Calculated properties

Formula, Symmetry, Theory, Result
MnCo2Sn3, "Cmmm, no. 65", DFT (r2SCAN), states at the Fermi level per eV per atom of its element (Mn 3d) 0.26; states at the Fermi level per eV per atom of its element (Co 3d) 0.50; states at the Fermi level per eV per atom of its element (Sn 5s) 0.022; states at the Fermi level per eV per atom of its element (Sn 5p) 0.17
MgGaF6, "Fm-3m, no. 225", DFT (r2SCAN), states at the Fermi level per eV per atom of its element (Ga 4s) 0.00; states at the Fermi level per eV per atom of its element (Ga 4p) 0.007; states at the Fermi level per eV per atom of its element (F 2p) 0.89
FeNiRh, "Imm2, no. 44", DFT (r2SCAN), states at the Fermi level per eV per atom of its element (Fe 3d) 0.39; states at the Fermi level per eV per atom of its element (Ni 3d) 0.93; states at the Fermi level per eV per atom of its element (Rh 4d) 0.54
Ca2NiSn3, "Fmmm, no. 69", DFT (r2SCAN), states at the Fermi level per eV per atom of its element (Ca 3d) 0.32; states at the Fermi level per eV per atom of its element (Ni 3d) 0.63; states at the Fermi level per eV per atom of its element (Sn 5s) 0.009; states at the Fermi level per eV per atom of its element (Sn 5p) 0.42